LaPt2Si2 (No. 139) by GGA-PBEsol => electronic density of states near the Fermi level (within about 0.2 eV) 0.617 states/eV per atom, direction-averaged ωp 4.912 eV, ħω_p,ab 4.581 eV, c-axis unscreened plasma energy 5.515 eV, orientation-averaged ρλ product 11.44 10⁻¹⁶ Ω m², ρλ figure of merit for basal-plane transport 12.38 10⁻¹⁶ Ω m²